PET-MAD-S 1.6 (machine-learned potential) predicts that tetragonal Hf2Sr2O5Te (I422) (under 2 GPa) has a volume per atom of 16.3 Å³/atom.
PBEsol predicts that cubic Y2O3 (Ia-3) (+2.4% biaxial strain in the (001) plane) (remark: doubtful) has a directionally averaged hole effective mass (harmonic mean) of 1.745 m_e.
AM05 predicts that a two-dimensional crystal of Re2Mo2WS10 has a calculated direct band gap of 0.579 eV.
MACE-MPA-0 (machine-learned potential) gives Pb3HgMgTe5 (R3m) (at 2 GPa) a volume per atom of 30.9 Å³/atom.